## orthorhombic Al$_3$PAs$_2$ (Imm2, orthorhombic)
DFT (PBE) results
hole mass (harmonic mean over directions): 0.267 m_e

## monoclinic ordered Sn$_{0.5}$Ge$_{1.5}$SiN$_4$ (Pm, monoclinic), +2.4% strain applied along the [100] axis
mBJ results
remark: doubtful
hole mass (harmonic mean over directions): 1.998 m_e

## orthorhombic Ba$_3$Ti$_2$SnO$_9$ (Amm2, orthorhombic)
DFT (PBE) results
remark: doubtful
hole mass (harmonic mean over directions): 1.334 m_e

## Sn2HfGeSi2N8 (Pm), +1.6% biaxial strain in the (001) plane, other dimensions held
DFT (LDA) results
remark: doubtful
hole mass (harmonic mean over directions): 1.425 m_e

## trigonal strontium cerium oxide (P3m1, trigonal)
PW91 results
hole mass (harmonic mean over directions): 3.049 m_e

## orthorhombic AlB$_7$N$_8$ (Fmm2, orthorhombic), under 1 GPa
GFN1-xTB (tight binding) results
remark: doubtful
hole mass (harmonic mean over directions): 1.024 m_e

## trigonal Sr$_2$Bi$_2$Se$_5$ (P-3m1, trigonal)
DFT (LDA) results
hole mass (harmonic mean over directions): 0.321 m_e

## orthorhombic ordered Sc$_{0.75}$In$_{0.25}$N (Cmmm, orthorhombic), +2% strain applied along the [001] axis
DFT (PBE) results
hole mass (harmonic mean over directions): 0.417 m_e
energy relative to the unstrained cell: 4.768 meV/atom
uniaxial stress, positive in tension: 6.466 GPa

## monoclinic ordered ScIn$_{0.5}$Ga$_{0.5}$O$_3$ (Cm, monoclinic)
SCAN results
remark: doubtful
hole mass (harmonic mean over directions): 1.472 m_e

## PbGeSSe (Pmc21), -0.5% biaxial strain in the (010) plane
DFT (LDA) results
hole mass (harmonic mean over directions): 0.498 m_e

## orthorhombic ordered LiTa$_{0.5}$Nb$_{0.5}$O$_3$ (Pmm2, orthorhombic)
LAK results
remark: doubtful
hole mass (harmonic mean over directions): 1.583 m_e

## monoclinic ordered Ga$_{1.5}$Al$_{0.5}$O$_3$ (Cm, monoclinic), -1.6% strain applied along the [010] axis
PBEsol+D3 results
hole mass (harmonic mean over directions): 3.362 m_e